Crystal & Space group & System & Method & Remark & Result \\
\hline
HfTi$_2$Al$_5$ & No. 139 & - & the bands' velocities (r2SCAN, with PBEsol's spin-orbit correction) & - & ω$_p$ (r2SCAN + SOC correction, if any) 3.93 eV \\
CaSiTeO$_6$ & No. 149 & (11$\bar{2}$2) facet & r²SCAN & - & γ$_{surf}$ 1.19 J/m^2 \\
Ba$_9$Nb$_2$O(CN$_2$)N$_8$ & No. 2 & - & HSE06 & - & calculated energy gap 2.75 eV \\
Sc$_2$SiTe & No. 141 & temperature: 300, grain: 20 & HSE06 & - & HSE06-BTE ratio of four-phonon to total scattering for heat-conducting modes at T = 300 K 8.3 %; phonon MFP at 50% of cumulative κ$_L$ at 300 K from the HSE06 Boltzmann transport equation 40.3 nm \\
Sc$_2$Si$_3$ & No. 43 & - & r²SCAN & - & volume 16.5 A^3/atom \\
VMo2O6 & P42/mnm & - & HSE06 & - & enthalpy of formation -2.12 eV per atom \\
GaGeO$_3$ & No. 162 & - & r²SCAN & - & phononic thermal conductivity κ$_{ph}$ parallel to the crystallographic a axis at 300 K from the BTE at the r2SCAN level 29.96 W/(m K); κ$_L$ along b at 300 K (r2SCAN, phonon BTE) 29.96 W/(m K); c-axis lattice thermal conductivity at 300 K from the Boltzmann transport equation with r2SCAN 20.09 W/(m K); Λ$_{50}$ at 300 K (phonon BTE, r2SCAN) 186.4 nm; isotopically pure average lattice thermal conductivity at 300 K (r2SCAN, BTE) 27.20 W/(m K); relative weight of four-phonon processes in the scattering of heat-conducting phonons at 300 K (r2SCAN Boltzmann transport) 3.3 % \\
Ba3Lu4O9 & R3 & temperature: 300 & Boltzmann equation in the hybrid HSE06 & - & mean phonon thermal conductivity at 300 K from Boltzmann transport with the HSE06 hybrid functional 1.45 W/(m K); lowest directional lattice thermal conductivity at 300 K from the Boltzmann transport equation with HSE06 1.42 W/(m K); max-to-min anisotropy ratio of the phonon thermal conductivity at 300 K from HSE06 BTE calculations 1.07; average phonon linewidth-to-frequency ratio at 300 K from the Boltzmann transport equation with HSE06 6.78 %; wave-like tunneling fraction of κ$_L$ at 300 K from the Boltzmann transport equation with HSE06 35.58 % \\
Pd$_5$B$_3$ & No. 140 & (112) facet & r²SCAN & - & γ$_{surf}$ 1.07 J/m^2 \\
Lu2CI2 & R-3m & - & r2SCAN with spin-orbit coupling & - & E$_{inv}$ (r2SCAN, negative for inverted bands) 1.25 eV \\
tetragonal perovskite PbVO$_3$ & - & temperature: 300, mass of: Pb, mass: 50.9 & Boltzmann equation in r2SCAN+U, with Pb's mass set to 50.9 & without scattering by spins & directionally averaged κ$_L$ at 300 K from the r2SCAN+U phonon BTE with one element's mass altered 12.48 W/(m K); κ$_L$ along the highest-κ$_L$ direction with one element's mass modified (BTE, r²SCAN+U, 300 K) 15.20 W/(m K); lattice thermal conductivity along the least conductive direction at 300 K (BTE, r2SCAN+U, atomic mass of one element modified) 7.04 W/(m K); lattice thermal conductivity anisotropy ratio κ$_{max}$/κ$_{min}$ at 300 K (BTE, r2SCAN+U, one element's mass changed) 2.16; r2SCAN+U BTE mean phonon thermal conductivity κ$_{ph}$ at 300 K with no isotope disorder and the mass of one element substituted 12.50 W/(m K); κ$_L$ along a at 300 K (r2SCAN+U BTE, one element's mass changed) 15.20 W/(m K) \\
rhombohedral antimony tritelluride & No. 166 & gap: own, wavelength: 193, period: 100, width: 30, height: 150 & r2SCAN+rVV10, with independent particles & - & n (film, λ = 193 nm) 1.40; imaginary part of the film's refractive index at 193 nm 1.22 \\
AgUF6 & P42/mcm & - & r2SCAN+U & - & bulk elastic modulus 39 GPa \\
cadmium selenite (CdSeO$_3$) & No. 62 & - & r2SCAN+rVV10 & - & bulk elastic modulus 90 GPa \\
dolomite-type barium titanium borate & - & (10$\bar{1}$7) facet & r²SCAN & - & γ$_{surf}$ 0.68 J/m^2 \\
SrLaZnRuO$_6$ & No. 4 & - & HSE06 & - & calculated energy gap 2.62 eV \\